Computed values

Q: What does HISS give for LaRb2SbSe4 [Cm, no. 8]?
A: The HISS-predicted energy gap is 1.19 eV and the theoretical HISS minimum direct gap minus fundamental gap is 0.89 eV.

Task: estimate the HISS result for BaMgSi [Pnma, no. 62].
Answer: HISS-predicted energy gap 0.41 eV and theoretical HISS minimum direct gap minus fundamental gap 0.00 eV

Q: What does HISS give for Ba3Ho4O9 [R3, no. 146] (remark: 4f levels left out)?
A: The HISS-predicted energy gap is 5.78 eV and the theoretical HISS minimum direct gap minus fundamental gap is 0.00 eV.

Q: What does HISS give for Cs34S24Sr7 [P1, no. 1]?
A: The HISS-predicted energy gap is 3.31 eV and the theoretical HISS minimum direct gap minus fundamental gap is 0.00 eV.

Task: estimate the HISS result for As6Re3Si [Fmm2, no. 42].
Answer: HISS-predicted energy gap 1.65 eV and theoretical HISS minimum direct gap minus fundamental gap 0.13 eV

Task: estimate the HISS result for Lu3PS3 [Pm-3m, no. 221].
Answer: HISS-predicted energy gap 1.32 eV and theoretical HISS minimum direct gap minus fundamental gap 0.00 eV

Task: estimate the HISS result for EuNaO2 [R-3m, no. 166].
Answer: HISS-predicted energy gap 4.74 eV and theoretical HISS minimum direct gap minus fundamental gap 0.41 eV

Task: estimate the HISS result for Cl6Ge2KRb [Pc, no. 7].
Answer: HISS-predicted energy gap 3.82 eV and theoretical HISS minimum direct gap minus fundamental gap 0.00 eV